| Compound | Case | Method | Remark | Result |
|---|---|---|---|---|
| free-standing HfO2 slab (parent phase: polar orthorhombic Pca21, orientation: (111), cation layers: 6) | bare slab, polar direction along c | r2SCAN+rVV10 | the same calculation in HSE06 missed its lab check; the k-mesh can miss a band edge | bulk-referenced IP on the positive side of the polarization 6.05 eV; bulk-referenced ionization potential of the negatively polarized surface 8.76 eV |
| free-standing ZrO2 slab (parent phase: polar orthorhombic Pca21, orientation: (111), cation layers: 5) | c-axis polarization, substitution of 2 F for one O on both sides of the slab (1 per side, cell area 46 Å²) | one-shot HSE06 on r2SCAN+rVV10 orbitals and geometries | not checked against measurements; it may have no barrier to the lower form; only metastable; the k-mesh can miss a band edge | IE (positive polar face) 7.63 eV; ionization potential (IP) of the negative polar face 8.89 eV; P+ surface electron affinity 2.92 eV; electron affinity (negative polarization face) 4.18 eV; calculated band gap (counting any surface states) 4.71 eV |
| free-standing Hf0.5Zr0.5O2 slab (parent phase: polar orthorhombic Pca21, orientation: (111), cation layers: 3) | spontaneous polarization along c, Hf/Zr/Hf/Zr plane sequence, top and bottom surfaces each with 4 H2O added per 45 Å² | one-shot HSE06 on r2SCAN+rVV10 orbitals and geometries | this method missed its lab check; some molecules are loosely bound and turn easily; sensitive to the arrangement of H; the k-mesh can miss a band edge | bulk-referenced IP on the positive side of the polarization 6.27 eV; bulk-referenced ionization potential of the negatively polarized surface 8.65 eV |